formula  space group  case  theory  remark  result
Ir5Pt(0 1 0)  Cmmm, #65  11.6 Å slab  r²SCAN  doubtful  density of states within about 0.2 eV of the Fermi energy 1.198 states/eV per atom
WPtNi  I4mm  (100) surface, 4.1 Å film  r²SCAN  -  density of states within about 0.2 eV of the Fermi energy 1.178 states/eV per atom
ScHCl  R-3m, #166  -  HSE06+D3(BJ)  -  density of states within about 0.2 eV of the Fermi energy 0.159 states/eV per atom
VWFe2  -  slab model of the (110) surface, thickness ≈ 8 Å, Ni substituted for the outermost Fe  HSE12s  -  density of states within about 0.2 eV of the Fermi energy 0.570 states/eV per atom
BaNiGa2  Cmcm, #63  -  TASK  -  density of states within about 0.2 eV of the Fermi energy 0.512 states/eV per atom
Mn2Fe3Al4(10-10)  P-3m1, #164  14.1 Å slab  LDA  -  density of states within about 0.2 eV of the Fermi energy 1.008 states/eV per atom; spin polarisation of the electronic states near the Fermi level -15.93 %; highest spin moment of any atom 3.136 Bohr magnetons
V3Mo2Rh(1 1 0)  P4/mmm, #123  8.6 Å slab  WC  -  density of states within about 0.2 eV of the Fermi energy 1.157 states/eV per atom
Ti4Nb2Mo  P-1  (001) surface, 6.0 Å film  HLE17  -  density of states within about 0.2 eV of the Fermi energy 1.391 states/eV per atom
IrSnS4  C2/m  sheet, 2 layers  r2SCAN+SOC  -  density of states within about 0.2 eV of the Fermi energy 0.603 states/eV per atom
Zr3NbBi(1 0 0)  C2/m, #12  10.9 Å slab  r2SCAN+SOC  -  density of states within about 0.2 eV of the Fermi energy 0.999 states/eV per atom
Zr2Rh2Au  P4/mbm, #127  -  GGA-PBEsol  -  density of states within about 0.2 eV of the Fermi energy 0.718 states/eV per atom; G_VRH 49.99 GPa; Young's modulus E in the Hill approximation 136.9 GPa; stiffness matrix element C11 225.7 GPa; stiffness matrix element C12 156.9 GPa; stiffness matrix element C13 150.2 GPa
Ti5Rh4Pd  P4/mmm, #123  -  LDA  -  density of states within about 0.2 eV of the Fermi energy 1.245 states/eV per atom
Os2B3(10-10)  P63/mmc, #194  5.1 Å slab  LDA  doubtful  density of states within about 0.2 eV of the Fermi energy 0.455 states/eV per atom
Rb2NaHgF6(1 0 0)  I4/m, #87  9.2 Å slab  GGA-PBEsol  -  density of states within about 0.2 eV of the Fermi energy 0.938 states/eV per atom
CoNiCuAl2(11-20)  P3m1, #156  7.8 Å slab  vdW-DF2  -  density of states within about 0.2 eV of the Fermi energy 0.744 states/eV per atom
RuCoGaGe(1 1 0)  F-43m, #216  10.4 Å slab  LDA  -  density of states within about 0.2 eV of the Fermi energy 0.516 states/eV per atom
Mg4In3Ga2  C2/m  -  GGA-PBEsol  -  density of states within about 0.2 eV of the Fermi energy 0.411 states/eV per atom
Ca2RhZn3  -  slab model of the (10-10) surface, ca. 9 Å thick, in the ordered crystal's own setting, outermost Ca sites occupied by Sr  HSE  -  density of states within about 0.2 eV of the Fermi energy 0.448 states/eV per atom
Y2AuZn  Fm-3m, #225  -  OFR2  -  density of states within about 0.2 eV of the Fermi energy 0.660 states/eV per atom
BaAuSn  P-6m2  (11-20) surface, 7.3 Å film  WC  -  density of states within about 0.2 eV of the Fermi energy 0.654 states/eV per atom
TiAu4(1 0 0)  I4/m, #87  9.7 Å slab  r2SCAN+SOC  -  density of states within about 0.2 eV of the Fermi energy 0.596 states/eV per atom
VRhAs  -  (100) film, about 12 Å thick  GGA-PBEsol  doubtful  density of states within about 0.2 eV of the Fermi energy 0.681 states/eV per atom; spin polarisation of the electronic states near the Fermi level 19.57 %; highest spin moment of any atom 0.934 Bohr magnetons
CaAu2Si2(1 0 0)  I4/mmm, #139  10.8 Å slab  r2SCAN+SOC  -  density of states within about 0.2 eV of the Fermi energy 0.373 states/eV per atom
Nb4AlC2P(11-20)  P-6m2, #187  6.4 Å slab  BEEF-vdW  -  density of states within about 0.2 eV of the Fermi energy 0.690 states/eV per atom
Rh5CuAl6(0 0 1)  Immm, #71  19.1 Å slab  r²SCAN  -  density of states within about 0.2 eV of the Fermi energy 0.323 states/eV per atom
FeCo5(10-10)  P-3m1, #164  13.6 Å slab  r²SCAN  doubtful: the cells may differ in a second way, such as a distortion that only some of them made, so their differences needn't come from the stated change  density of states within about 0.2 eV of the Fermi energy 0.879 states/eV per atom; spin polarisation of the electronic states near the Fermi level -72.34 %; highest spin moment of any atom 2.781 Bohr magnetons
Mg3HfAu4(1 1 0)  P4/mmm, #123  6.9 Å slab  r²SCAN  -  density of states within about 0.2 eV of the Fermi energy 0.521 states/eV per atom
Ti3MoRu2(1 0 1)  P4/mmm, #123  11.6 Å slab  GGA-PBEsol  -  density of states within about 0.2 eV of the Fermi energy 0.672 states/eV per atom
TaAuAg(1 1 0)  P4/nmm, #129  6.0 Å slab  GGA-PBEsol  -  density of states within about 0.2 eV of the Fermi energy 0.566 states/eV per atom
Y6Sb5Se(0 1 0)  C2/m, #12  12.8 Å slab  HSE03  -  density of states within about 0.2 eV of the Fermi energy 0.253 states/eV per atom
Co2CuAl3(1 1 0)  P4/mmm, #123  6.0 Å slab  SOGGA  -  density of states within about 0.2 eV of the Fermi energy 0.576 states/eV per atom; spin polarisation of the electronic states near the Fermi level -13.15 %
U2Pd2Sn(1 0 0)  P4/mbm, #127  3.7 Å slab  GGA-PBEsol  -  density of states within about 0.2 eV of the Fermi energy 2.515 states/eV per atom; spin polarisation of the electronic states near the Fermi level 52.59 %; highest spin moment of any atom 2.195 Bohr magnetons